According to HSE06, Bi₆In₂N in No. 225 (remark: doubtful: it includes the strain energy of another functional's geometry) has an E_f of 0.45 eV atom⁻¹.
According to HSE06, Ti₂CoMg in No. 216 (remark: doubtful: it includes the strain energy of another functional's geometry) has an E_f of 0.11 eV atom⁻¹.
According to r²SCAN+rVV10, PbSn₅Se₆ in No. 12 (remark: doubtful: it includes the strain energy of another functional's geometry) has an E_f of -0.48 eV atom⁻¹.
At the vdW-DF3-opt1 level, SrRu₂GeAs in No. 8 (remark: doubtful: it includes the strain energy of another functional's geometry) shows an E_f of -0.61 eV atom⁻¹.
At the LDA+SOC level, CaAgBi in No. 186 shows an E_f of -0.61 eV atom⁻¹.
At the WC level, FeAs in I41md (remark: doubtful: it includes the strain energy of another functional's geometry) shows an E_f of 0.07 eV atom⁻¹. Experimentally, FeAs (westerveldite, Pnma) has a formation enthalpy of -43.51 kJ/mol (298.15 K).
According to MS0, In3AlN2As2 in P3m1 has an E_f of 0.05 eV atom⁻¹.
At the SCAN+rVV10 level, YAlCu₂O₂Se₂ in No. 99 (remark: doubtful: it includes the strain energy of another functional's geometry) shows an E_f of -1.74 eV atom⁻¹.